the gas-phase reaction SiH2(CO) → SiH2 + CO was studied in PBE0-D3(BJ), where its Si-L bond length in the reactant (L = leaving ligand, bound through C) equals 1.867 angstrom, its sum of Wiberg-Mayer bond orders to the leaving ligand equals 1.16, its relaxed force constant of the breaking bond equals 211 N/m, its q_Bader(leaving ligand) in the reactant equals -0.37 e and its electronic dissociation energy to frozen fragments equals 148 kJ/mol.

the gas-phase reaction SiMe3(OSiH3) → SiMe2(OSiH3) + Me was studied in PBE0-D3(BJ), where its Si-L bond length in the reactant (L = leaving ligand, bound through C) equals 1.866 angstrom, its sum of Wiberg-Mayer bond orders to the leaving ligand equals 0.86, its relaxed force constant of the breaking bond equals 290 N/m, its q_Bader(leaving ligand) in the reactant equals -0.71 e and its electronic dissociation energy to frozen fragments equals 431 kJ/mol.

Within PBE0-D3(BJ), the gas-phase reaction SiPh(NMe2)3 → Si(NMe2)3 + Ph is found to have a Si-L bond length in the reactant (L = leaving ligand, bound through C) of 1.875 angstrom, a sum of Wiberg-Mayer bond orders to the leaving ligand of 0.80, a relaxed force constant of the breaking bond of 287 N/m, a q_Bader(leaving ligand) in the reactant of -0.73 e and an electronic dissociation energy to frozen fragments of 446 kJ/mol.